crystal  space group  theory  G [GPa]  elastic modulus (E) [GPa]  ν  density [g/cc]  bulk modulus B [GPa]  Ranganathan–Ostoja-Starzewski anisotropy index
monoclinic silver indium tungsten oxide (AgInW2O8)  P2/c, no. 13  DFT (r2SCAN)  38.8  104  0.34  7.89  110  0.89
monoclinic Sn2SrZn  P2_1/m, no. 11  DFT (r2SCAN)  23.5  60.3  0.28  5.93  44.9  0.68